{"formula": "LaTiSi2", "sg": "Pmn21", "case": "(100) surface, 9.3 Å film", "xc": "GGA-PBE", "theoretical bandgap [eV]": 0.00}
{"formula": "hexagonal-diamond germanium(0001)", "sg": "P6₃/mmc", "case": "H-terminated 10.0 Å slab", "xc": "RPBE", "remark": "doubtful: the gap is so narrow that the bands may be crossed or inverted", "theoretical bandgap [eV]": 0.12}
{"formula": "Be₂IBr₃", "sg": "Cm", "xc": "PBE+D3(BJ)", "theoretical bandgap [eV]": 4.87}
{"formula": "tin (Sn)", "case": "(001) slab, thickness ~9 Å, Bi replacing the outermost Sn atoms", "xc": "LDA", "theoretical bandgap [eV]": 0.00}
{"formula": "BiSbSeTe2", "sg": "R3m", "case": "sheet, 1 layer", "xc": "PBE+D3(BJ)", "theoretical bandgap [eV]": 0.77}
{"formula": "2H-tin(IV) sulfide", "xc": "PBEsol+SOC", "theoretical bandgap [eV]": 1.12, "experimental value": "band gap 2.1 eV (n-type)"}
{"formula": "BaSeS", "sg": "Cc", "case": "(010) surface, 9.9 Å film", "xc": "GGA-PBE", "theoretical bandgap [eV]": 1.24}
{"formula": "zinc tin nitride (ZnSnN₂)", "sg": "P-6m2", "case": "(11-20) facet, 5.4 Å thick film", "xc": "LDA", "theoretical bandgap [eV]": 0.00}
{"formula": "rutile titania(001)", "sg": "P4₂/mnm", "case": "7.4 Å thick film", "xc": "HSE", "theoretical bandgap [eV]": 3.12, "experimental value": "bulk TiO2 (rutile, P42/mnm): band gap 3.1 eV (nominal reported gap)"}
{"formula": "Hg", "sg": "P63/mmc", "xc": "HSE03", "theoretical bandgap [eV]": 0.00, "experimental value": "Hg (solid, R-3m): band gap 0 eV (a metal, no gap)"}
{"formula": "Ru3Os", "sg": "Imm2", "xc": "GGA-PBE", "theoretical bandgap [eV]": 0.00}
{"formula": "ZrHfSe₄", "sg": "C2/m", "case": "2D slab, 3-layer stack", "xc": "LDA", "theoretical bandgap [eV]": 0.22}